{"formula": "zinc-blende InP", "sg": "F-43m", "case": "P on In's site next to Si on In's site, in its lowest form at each charge", "xc": "DD-r2SCAN", "lowest of the three principal elastic dipole components, charge +1, Fermi level pinned to the VBM (positive = lattice dilation) [eV]": -17.9, "elastic dipole tensor, middle principal component, q = +1, E_F at VBM, positive if the defect expands the lattice [eV]": -16.8, "largest principal value of the elastic dipole tensor in charge state +1 with the Fermi level at the VBM (positive for lattice expansion) [eV]": 1.7}
{"formula": "Ce-doped monoclinic ZrO₂ (P21/c, 12.5% of cation sites) with the dopants successively filling adjacent cation planes perpendicular to the a axis of the polar phase", "case": "variable-cell relaxation to zero stress, Zr₂₈Ce₄O₆₄ supercell", "xc": "r2SCAN+rVV10", "Q_Bader(Ce), mean [e]": 2.41}
{"formula": "clean alpha-Al₂O₃ (11̄02)", "case": "ordered monolayer of the amine C12H27N (R-NH2 → RNH2*, R = dodecyl)", "xc": "r2SCAN+rVV10 on rev-vdW-DF2 geometries", "remark": "not checked against measurements; a small difference, which magnifies errors", "differential reaction energy per molecule from 2.74 to 4.11 molecules/nm² (negative = favorable) [eV]": -3.0}
{"formula": "the gas-phase protolysis YCl3 + HCOOH → Y(HCOO)Cl2 + HCl", "xc": "ωB97X-D3(BJ)", "Y–Cl interatomic distance for the bond that reacts in the first reactant [Å]": 2.43, "Mayer bond order of the reacting Y-Cl bond in the first reactant": 1.02, "Hirshfeld charge q_Y in reactant 1 [e]": 0.87, "r(H-O) for the reacting bond of reactant 2 [Å]": 0.97, "Mayer bond order of the reacting H-O bond in the second reactant": 0.95}
{"formula": "tetragonal (P42/nmc) Hf0.5Zr0.5O2 with Ba on 3.12% of the cation sites and compensating vacancies on 1.56% of the O sites", "case": "clamped to the polar phase's (111) plane at +3% biaxial strain, in its own lowest orientation, one quasi-random Zr16Hf15BaO63 cell", "xc": "DFT-r2SCAN", "remark": "the same calculation in r2SCAN+rVV10 missed its lab check; the tetragonal cell is distorted, and is tetragonal only on average", "relative energy (polar Pca2_1 film = 0) [meV per formula unit]": 28.1}
{"formula": "densified a-SiO₂", "case": "reaction Si-O + NH3 → Si-NH2 + H-O of one molecule with one Si-O bond, one bond chosen as representative, 1.62 Å long, coordination 4 O at the attacked Si and 2 Si at the leaving O, angle at that O 137°", "xc": "r2SCAN+rVV10", "remark": "this method missed its lab check on reaction energies; the glass is a bond-switching model; other bonds change too; the attacked bond doesn't fully break", "energy change on reaction, starting from the free gas and the gas-free glass (negative when favoured) [eV]": 1.42}
{"formula": "A-lanthanum oxide", "case": "nitrogen-silicon pair (N_{O}–Si_{La}), charge +3, spin 1/2, on the O site with 4 La at a mean 2.39 Å, about C1 symmetry, nucleus: La with 6 O at 2.30 to 2.71 Å and 1 N at 2.71 Å, 2.71 Å from the atom with the most spin", "xc": "DFT-HSE06", "local spin population from Voronoi analysis [electrons]": 0.002}
{"formula": "W diffusion along the coincidence interface of Ru(0001) with Ti(0001)", "case": "16:13 surface cells in registry, relative rotation 13.9°, titanium strained by 2.2% and 2.2%", "xc": "RPBE", "remark": "the same calculation in r2SCAN missed its lab check; an idealized interface; metastable, as the host can rebuild around the defect", "E(W_Ru + V_Ru pair) − E(most stable W state there) [eV]": 1.88, "W interstitial(cy) energy relative to the W ground-state configuration there [eV]": 0.35}
{"formula": "reaction Ta((CH3)3CN)(HN(CH3)2)(N(CH3)2)2(NH2)* → Ta((CH3)3CN)(N(CH3)2)2(NH2)* + HN(CH3)2* on N-terminated ε-TaN(10-11)", "xc": "rev-vdW-DF2", "remark": "this method missed its lab check; the barrier may be too low, as DFT didn't follow the whole path", "transition-state energy relative to the adsorbed reactant [eV]": 0.01}
{"formula": "Lu₂Ni₂In", "sg": "Cmmm", "case": "a < b setting", "xc": "DFT-r2SCAN", "remark": "not checked against measurements", "G/A (ballistic) across (111) [×10¹⁵ S/m²]": 0.674, "orientation-averaged ballistic conductance per unit area [×10¹⁵ S/m²]": 0.564}
{"formula": "hydroxylated monoclinic HfO₂ (001) facet with 7.6 μ-OH groups per nm²", "case": "C atom (in C4H13HfN2O; bonded to 3 H and N; one of 4 alike) of the adsorbed product of the step O-Hf(NMe2)3* + H2O → O-Hf(NMe2)2(OH)* + HNMe2 (earlier: Hf(NMe2)4 binds at O-H and loses NMe2 as HNMe2), coverage 0.95 × 10¹⁴ cm⁻²", "xc": "PBEsol ΔSCF on r2SCAN+rVV10 geometries", "remark": "not checked against measurements; the product may have lower forms", "C 1s CLS referenced to C bonded to 3 H and N in free Hf(NMe2)4, average of 8 like atoms [eV]": -0.38}
{"formula": "amorphous oxide of In and Ga in the atomic ratio 3:1", "case": "In atom (bonded to 6 O; 3.85 Å from the defect) at an O vacancy holding one H (charge -1; as H on metal; the missing O was bonded to 3 In and 1 Ga; nearest metals In at 1.9 Å, In at 2.0 Å, Ga at 2.1 Å, In at 2.7 Å and Ga at 3.7 Å)", "xc": "DFT-r2SCAN", "remark": "such values missed their lab check, which had only other elements; a learned potential made the glass; it may ionize in a larger cell; metals trap two of the electrons, and in HSE06 such forms are almost never as stable as charge +1; the sign means little, as η is near 1", "C_Q(¹¹⁵In) [MHz]": 114, "EFG asymmetry parameter η": 0.95}
{"formula": "gas-phase protolysis WH2Cp2 + CH3C(O)OH → WH(CH3C(O)O)Cp2 + H2", "xc": "transition-state theory with Eckart tunneling on ωB97M-V//ωB97X-D3(BJ)", "remark": "this method missed its lab check on rates", "log10 per-collision reaction probability (HPL, 100 °C)": -27.1, "log10 per-collision reaction probability (HPL, 200 °C)": -22.5, "log10 per-collision reaction probability (HPL, 300 °C)": -19.4, "log10 per-collision reaction probability (HPL, 400 °C)": -17.2}
{"formula": "reaction MoCp2Cl2* → MoCpCl2* + (Cp)* on Mo(110) precovered with 9.1 CO per nm²", "case": "A = 1.75 nm²", "xc": "RPBE//rev-vdW-DF2", "remark": "the barrier may be far too high, as the path may not begin at the reactant's lowest pose; any barrier to entering the layer is left out; no saddle, and the path may rise further", "apparent barrier along the proposed path, referenced to the gas-phase reactant [eV]": 1.37}
{"formula": "sphalerite zinc telluride", "case": "potassium-for-zinc substitution", "xc": "DD-RSH-CAM", "r_min(K–Te), charge state q = +1 [Å]": 3.28, "Δr(K) from the lattice site, q = +1 [Å]": 1.45, "r_min(K–Te), charge state q = 0 [Å]": 3.03, "Δr(K) from the lattice site, q = 0 [Å]": 1.32, "r_min(K–Te), charge state q = -1 [Å]": 3.00, "Δr(K) from the lattice site, q = -1 [Å]": 2.02}
{"formula": "interstitial B at the Al₃Sc(111)/N-terminated TiN(111) coincidence interface", "case": "1 solute per 0.87 nm², 1:4 surface unit cell match, twist angle 0°, TiN strain -3.4% and -3.4%", "xc": "DFT-PBEsol", "remark": "the same calculation in r2SCAN missed its lab check; an idealized interface, with no sites tried inside the TiN; the conductor would break within itself first", "Rice-Wang strengthening energy per solute atom (positive = strengthening, negative = embrittling), solute remaining on the Al₃Sc surface [eV]": -0.78}
{"formula": "gas-phase ion-pair dissociation e⁻ + TiF₄(C₂H₄) → TiF₃(C₂H₄)⁺ + F⁻ + e⁻", "xc": "CCSD(T)//ωB97X-D3(BJ)", "remark": "not checked against measurements; some of this molecule's thresholds have a large triples correction", "thermochemical threshold at 0 K [eV]": 9.81}
{"formula": "Mn-doped β-Ga₂O₃ (C2/m, 4.17% of Ga sites substituted, 1.6×10²¹ cm⁻³)", "case": "neutral impurity under periodic boundary conditions, site surrounded by 6 O, site-symmetry group m (C_s), cell held at the undoped r2SCAN lattice, without spin-orbit coupling", "xc": "LAK on r2SCAN geometries", "remark": "not checked against measurements; another form is close in energy, and other methods may prefer it", "mag. moment/dopant [μ_B]": 4, "μ(Mn) [μ_B]": 3.70, "contribution of Mn's neighbours to the magnetic moment [μ_B]": 0.12}
{"formula": "a 4-atom Ti cluster on Si(111), with one CH3 on each top Si atom", "case": "lowest form found, unreacted with the surface", "xc": "HSE06+D3(BJ)//r2SCAN+rVV10", "remark": "the same calculation in r2SCAN+rVV10 missed its lab check; a much lower form may have been missed; rests on an intact structure that is metastable against reacting with the surface; the program warned about an electronic state; the flat form may be barely stable, or a saddle", "cluster binding energy per atom with respect to atoms in vacuum (> 0 if bound) [eV]": 1.62}
{"formula": "HfO₂/SiO₂/Si₀.₇₅Ge₀.₂₅(001) (channel strained to Si)", "case": "Ge atom (bonded to 1 B at 2.08 Å, 2 Si at 2.38 to 2.40 Å and 1 Ge at 2.43 Å; bonded to the added B; 1.7 Å into the Si0.75Ge0.25 from the Si0.75Ge0.25/SiO2 interface at the channel's lower face) at a Si dangling bond (backed by two Ge and one O) with B in place of the Si (charge 0; 0.9 Å into the Si0.75Ge0.25 from the Si0.75Ge0.25/SiO2 interface at the channel's lower face) in a stack", "xc": "HSE06 ΔSCF", "remark": "atoms' shifts narrowly missed their lab check; one small model of the interface; the alloy is an ordered stand-in", "Ge 2p BE shift vs. the same atom without the defect [eV]": -0.04}
{"formula": "niobium nitride", "sg": "P6̄m2", "case": "Cl bound to the Nb vacancy, Cl neighbouring 6 N and 8 Nb, vacancy creation included, Cl from HCl precursor giving off H₂, Nb removed to its elemental phase", "xc": "PBEsol on rescaled r2SCAN geometries", "remark": "not checked against measurements", "solution energy without ZPE correction [eV]": 7.37, "ΔE_sol (with r2SCAN ZPE correction) [eV]": 7.37}
{"formula": "bare (100) facet of CaO", "case": "reaction Ca(HCOO)2* + 2 H* (on O) → Ca vacancy holding 2 H + Ca(HCOO)2(g) at a top Ca atom (originally bonded to 5 O), cell area 1.37 nm²", "xc": "RPBE//r2SCAN+rVV10", "remark": "not checked against measurements; a state may be metastable", "energy cost of releasing the etch product from the surface into the gas phase [eV]": 2.20}
{"formula": "gaseous ZrCl(OEt)", "case": "name: chloro(ethoxo)zirconium", "xc": "binary-encounter-Bethe (BEB) theory on G0W0 levels//ωB97X-D3(BJ)", "remark": "not checked against measurements; a ground state's spin is unsure", "maximum total ionisation cross section by electron impact [Å²]": 16.9, "electron energy at the ionization cross section maximum [eV]": 70}
{"formula": "rupture of the silicon–oxygen bond of the low-k organosilicate model compound Si(CH₃)(OH)₂-OSiH₃ by the F⁻ anion in an aqueous medium", "case": "microsolvated by 6 extra waters, 1 mol/L etchant, associative route", "xc": "r2SCAN-D4/SMD//B3LYP-D4", "remark": "this method missed its lab check", "maximum Gibbs energy rise from the reactants or any minimum to a later transition state at 25 °C [kJ/mol]": 58.9, "per-bond log10 TST rate (rate in s⁻¹) for 1 M etchant at T = 25 °C": 2.5}